Calculated properties

Formula, Symmetry, System, experimental value, Theory, Remark, Result
(11-20)-oriented ordered AlAs0.25Sb0.75 surface, "P3m1, #156", 4.3-Å-thick slab, -, GGA-PBEsol, -, electron affinity 3.84 eV
TaSeTe, "P3m1, #156", "ultrathin sheet, thickness 1 layer", -, rVV10, -, calculated band gap 0.00 eV
(100)-oriented InP surface, "P42/mnm, #136", 7.2-Å-thick slab, "InP (F-43m): surface energy 0.86 J/m² ((110) face, fracture surface energy)", r2SCAN+D3(BJ)-ATM, -, surface energy 0.57 J/m2
CuAgGa2Se4, I-4, -, -, HSE, -, Debye temperature ΘD from the average sound velocity 245.6 K
L12 FePd3, -, "Ca(Pd) defect, 1/24 substitution", -, PBEsol+DMFT, -, largest long-lived d-shell local moment in the paramagnetic state 3.009 μ_B; largest instantaneous d-shell magnetic moment 3.110 μ_B
SnSi4Ge4C, Cm, -, -, GGA-PBEsol, -, compression modulus 84 GPa
TiMnRh2, "P4/mmm, #123", -, -, HSE, -, calculated band gap 0.00 eV
CuCd2GaS4, "I-42m, #121", -, -, GGA-PBEsol, -, conduction-band effective mass 0.10 m₀
(11-20)-oriented PtAg2Cu4 surface, "R3m, #160", 6.8-Å-thick slab, -, N12, -, workfunction 4.05 eV
TaW3S2Se6, "Pm, #6", "As(Se) defect (site 5 of 6), 1/12 substitution", -, optB88-vdW, doubtful: it includes the strain energy of another functional's geometry, energy of substitution 1.39 eV
ordered ZnS0.125Te0.875, "R3m, #160", "neutral V(Te) defect (site 4 of 7), 48-atom host supercell", -, GGA-PBEsol, "doubtful: the cells may differ in a second way, such as a distortion that only some of them made, so their differences needn't come from the stated change", calculated width of the largest electronic gap close to EF 0.590 eV; calculated energy gap between occupied and unoccupied states 0.590 eV
paramontroseite VO2, Pnma, "Sn substituting for V, 1 in 8", -, GGA-PBEsol, -, electronic density of states near the Fermi level (within about 0.4 eV) 0.512 states/eV per atom; electron spin polarization in an energy window around EF 90.52 %; M_tot per cell 7 μ_B; maximum site-projected spin moment 0.928 μ_B